1. Mg₄VO₅ [C2/m, No. 12]: r2SCAN+U maximum local magnetic moment 2.20 Bohr magnetons, μ_0M_s 0.00 T, E(lowest non-FM order) − E(FM) -142 meV per magnetic atom
2. CoO₂ [C2/m, No. 12]: r2SCAN+U+rVV10 maximum local magnetic moment 0.86 Bohr magnetons, μ_0M_s 0.00 T, E(lowest non-FM order) − E(FM) -11 meV per magnetic atom